crystal & symmetry & case & method & remark & result \\
\hline
NaCaCoH$_6$ & F$\bar{4}$3m, cubic & - & HSE & - & electron effective mass 0.70 m_e \\
ordered Mg$_{0.25}$Zn$_{0.75}$Ni & P4/mmm, tetragonal & cell parameters taken from MgPd$_4$Zn$_3$ & GGA-PBEsol & - & C33 76.53 GPa; C44 55.43 GPa; Poisson's ratio (Voigt–Reuss–Hill average) 0.242; aggregate compressional wave velocity V$_P$ 3.973 km/s; S-wave velocity of the polycrystalline material 2.318 km/s; Debye temperature (elastic) 317.0 K \\
RuNi$_5$ & Amm2, orthorhombic & biaxially strained by +1.2% in the (010) plane & MACE-MPA-0 (machine-learned potential) & - & volume 11.6 Å³/atom \\
ordered PdNiGe$_{0.5}$Si$_{0.5}$ & P4mm, tetragonal & - & rSCAN & doubtful: it includes the strain energy of another functional's geometry & formation energy -0.55 eV/atom \\
Ca$_3$Mn$_2$CoRu$_3$As$_6$ & F222, orthorhombic & - & MACE-MPA-0 (machine-learned potential) & - & bulk modulus 65 GPa \\
PdAu$_5$Cu$_4$ & Cmmm, orthorhombic & - & WC & - & formation energy -0.07 eV/atom \\
double perovskite NaLa$_2$TaO$_6$ & - & biaxially strained by +0.8% in the (100) plane & PET-OMat-S (machine-learned potential) & - & volume 14.4 Å³/atom \\
Ag8Ge & I4/mmm & - & GFN1-xTB (tight binding) & - & frequency of the lowest Γ-point optical mode (negative values denote imaginary frequencies) 56.98 1/cm \\